First-principles data

compound & symmetry & system & method & remark & result \\
\hline
HfTaPd6 & P4/mmm, no. 123 & interstitial C atom (C_i) & r2SCAN meta-GGA & - & single-atom carbon binding energy in the host -1.06 eV; partial atomic volume of a single added C atom 8.5 Å3; change in the cell's net magnetic moment due to a single carbon interstitial 0.00 μ_B \\
Pd6Ag3Te & P2_1/m, no. 11 & interstitial C atom (C_i) & r2SCAN meta-GGA & - & single-atom carbon binding energy in the host -1.62 eV; partial atomic volume of a single added C atom 9.8 Å3; change in the cell's net magnetic moment due to a single carbon interstitial 0.00 μ_B \\
rutile TiO2 & P42/mnm & interstitial C & r2SCAN meta-GGA & may include the filling of a band, with the framework broken & single-atom carbon binding energy in the host -4.79 eV \\
Hf3Pd12Hg & P4/mmm & interstitial C & r2SCAN meta-GGA & - & single-atom carbon binding energy in the host -2.03 eV; partial atomic volume of a single added C atom 7.8 Å3; change in the cell's net magnetic moment due to a single carbon interstitial 0.00 μ_B \\
Zr5Al3C & P63/mcm & interstitial C & r2SCAN meta-GGA & - & single-atom carbon binding energy in the host 0.31 eV; partial atomic volume of a single added C atom 2.7 Å3; change in the cell's net magnetic moment due to a single carbon interstitial 0.00 μ_B \\
Y3TaN4 & Cmmm, no. 65 & interstitial C atom (C_i) & r2SCAN meta-GGA & - & single-atom carbon binding energy in the host -2.23 eV; partial atomic volume of a single added C atom 11.8 Å3; change in the cell's net magnetic moment due to a single carbon interstitial 0.00 μ_B \\
MgB7 & Imma & interstitial C & r2SCAN meta-GGA & - & single-atom carbon binding energy in the host -3.42 eV; partial atomic volume of a single added C atom 11.2 Å3; change in the cell's net magnetic moment due to a single carbon interstitial 0.00 μ_B \\
Fe7Pt6 & R-3m, no. 166 & interstitial C atom (C_i) & r2SCAN meta-GGA & - & single-atom carbon binding energy in the host -1.97 eV; partial atomic volume of a single added C atom 10.1 Å3; change in the cell's net magnetic moment due to a single carbon interstitial -0.93 μ_B \\
YTaPt6 & P4/mmm, no. 123 & interstitial C atom (C_i) & r2SCAN meta-GGA & - & single-atom carbon binding energy in the host -3.10 eV; partial atomic volume of a single added C atom 9.7 Å3; change in the cell's net magnetic moment due to a single carbon interstitial 0.00 μ_B \\
CoGa2Al6 & P-62m & interstitial C & r2SCAN meta-GGA & - & single-atom carbon binding energy in the host -1.32 eV; partial atomic volume of a single added C atom 5.1 Å3; change in the cell's net magnetic moment due to a single carbon interstitial 0.00 μ_B \\
ZnZr6N4 & Cmcm, no. 63 & interstitial C atom (C_i) & r2SCAN meta-GGA & - & single-atom carbon binding energy in the host -0.58 eV; partial atomic volume of a single added C atom 4.6 Å3; change in the cell's net magnetic moment due to a single carbon interstitial 0.00 μ_B \\
CoAl2 & Fd-3m, no. 227 & interstitial C atom (C_i) & r2SCAN meta-GGA & - & single-atom carbon binding energy in the host -1.10 eV; partial atomic volume of a single added C atom 9.5 Å3; change in the cell's net magnetic moment due to a single carbon interstitial 0.00 μ_B \\
Ni2B & I4/mcm, no. 140 & interstitial C atom (C_i) & r2SCAN meta-GGA & - & single-atom carbon binding energy in the host -2.49 eV; partial atomic volume of a single added C atom 10.4 Å3; change in the cell's net magnetic moment due to a single carbon interstitial 0.00 μ_B \\
Ba4Nb2O9 & P6_3/m, no. 176 & interstitial C atom (C_i) & r2SCAN meta-GGA & - & single-atom carbon binding energy in the host -3.91 eV; partial atomic volume of a single added C atom 9.3 Å3; change in the cell's net magnetic moment due to a single carbon interstitial 2 μ_B \\
Pt2Au & P-3m1, no. 164 & interstitial C atom (C_i) & r2SCAN meta-GGA & - & single-atom carbon binding energy in the host -1.09 eV; partial atomic volume of a single added C atom 11.8 Å3; change in the cell's net magnetic moment due to a single carbon interstitial 0.00 μ_B \\
spinel Co3S4 & - & interstitial C atom (C_i) & r2SCAN meta-GGA & may include the filling of a band & single-atom carbon binding energy in the host -3.45 eV \\
Co8Ni3 & C2/m, no. 12 & interstitial C atom (C_i) & r2SCAN meta-GGA & - & single-atom carbon binding energy in the host -1.22 eV; partial atomic volume of a single added C atom 6.7 Å3; change in the cell's net magnetic moment due to a single carbon interstitial -1.48 μ_B \\
Pd3Ag2 & R-3m, no. 166 & interstitial C atom (C_i) & r2SCAN meta-GGA & - & single-atom carbon binding energy in the host -0.32 eV; partial atomic volume of a single added C atom 8.7 Å3; change in the cell's net magnetic moment due to a single carbon interstitial -3.17 μ_B \\
Zn3Te2Se & Cc, no. 9 & interstitial C atom (C_i) & r2SCAN+rVV10 & - & single-atom carbon binding energy in the host -5.02 eV; partial atomic volume of a single added C atom 16.9 Å3; change in the cell's net magnetic moment due to a single carbon interstitial 2 μ_B \\
Pt2Ga2Al & P-3m1, no. 164 & interstitial C atom (C_i) & r2SCAN meta-GGA & - & single-atom carbon binding energy in the host -3.87 eV; partial atomic volume of a single added C atom 11.5 Å3; change in the cell's net magnetic moment due to a single carbon interstitial 0.00 μ_B \\
MnFe14Si & Cmmm, no. 65 & interstitial C atom (C_i) & r2SCAN meta-GGA & - & single-atom carbon binding energy in the host -0.47 eV; partial atomic volume of a single added C atom 6.9 Å3; change in the cell's net magnetic moment due to a single carbon interstitial -0.72 μ_B \\
Mo8Ga41 & R-3, no. 148 & interstitial C atom (C_i) & r2SCAN meta-GGA & - & single-atom carbon binding energy in the host -1.62 eV; partial atomic volume of a single added C atom 19.8 Å3; change in the cell's net magnetic moment due to a single carbon interstitial 0.00 μ_B \\
Sc3SbTe3 & I4132 & interstitial C & r2SCAN+rVV10 & - & single-atom carbon binding energy in the host -3.07 eV; partial atomic volume of a single added C atom 8.5 Å3; change in the cell's net magnetic moment due to a single carbon interstitial 0.00 μ_B \\
Fe5Ga & Cmmm & interstitial C & r2SCAN meta-GGA & - & single-atom carbon binding energy in the host -0.88 eV; partial atomic volume of a single added C atom 6.1 Å3; change in the cell's net magnetic moment due to a single carbon interstitial -1.92 μ_B \\
ScPd15Cu4 & P4/mmm, no. 123 & interstitial C atom (C_i) & r2SCAN meta-GGA & - & single-atom carbon binding energy in the host -0.79 eV; partial atomic volume of a single added C atom 10.3 Å3; change in the cell's net magnetic moment due to a single carbon interstitial 0.00 μ_B \\